Computed values

compound & system & theory & remark & result \\
\hline
adsorbate-free Ru(0001) & S atom (in C4H9S; bonded to C, and to 3 Ru of the surface) of reacted BuSH (split into C4H9S (on Ru) and H (on Ru)), coverage 0.99 per nm² & RPBE ΔSCF on r²SCAN+rVV10 geometries & not checked against measurements; other products may be lower & core-level S 2p3/2 binding-energy shift (relative to S bonded to H and C in gaseous BuSH, after adding the adsorbate-free surface's work function) -1.35 eV \\
(101) surface of α-cristobalite SiO2 with a single-silanol density of 4.9 nm⁻² & S atom (in a molecule with no bond to the surface; bonded to H and C; accepting an H bond from O) of intact adsorbed PhSH, coverage 0.61 per nm² & HSE06 ΔSCF on r²SCAN+rVV10 geometries & not checked against measurements & core-level S 2p3/2 binding-energy shift (relative to S bonded to H and C in gaseous PhSH) -0.17 eV \\